First-principles data

Calculations on rhombohedral SiSb₂Te₄ in R3m (R3m ordering, 30% unlike pairs) with DFT (LDA) (remark: doubtful: it includes the strain energy of another functional's geometry) yield an energy relative to the R-3m ordering with 40% unlike pairs of 2.842 meV per atom.